Calculated properties

Ni2Co2Ru in #12 was studied in AM05, where its DOS within ~0.2 eV of EF equals 1.432 states/eV per atom, its spin polarization around the Fermi energy equals -20.56 % and its maximum local spin moment equals 1.429 μ_B.

Within HSE06, the (001) surface plane of Ta3Sc2C4 in #12 (13.7 Å film) is found to have a DOS within ~0.2 eV of EF of 0.247 states/eV per atom.